Simulation summary

Within r²SCAN, Sr2Mg6In3 (P-62m, #189) is found to have an average Bader charge of Sr of 1.36 e, an average Bader charge of Mg of 0.90 e and an average Bader charge of In of -2.70 e. Within r²SCAN+rVV10, MgZn3Te4 (I-42m, #121) is found to have an average Bader charge of Mg of 1.60 e, an average Bader charge of Zn of 0.61 e and an average Bader charge of Te of -0.85 e. Within r²SCAN, Na5AmTaP4 (Cc, #9) is found to have an average Bader charge of Na of 0.82 e, an average Bader charge of Am of 1.28 e, an average Bader charge of Ta of 1.47 e and an average Bader charge of P of -1.71 e. Within r²SCAN+rVV10, Tl2UO2S2 (C2/m, #12) is found to have an average Bader charge of Tl of 0.70 e, an average Bader charge of U of 2.65 e, an average Bader charge of O of -0.99 e and an average Bader charge of S of -1.03 e.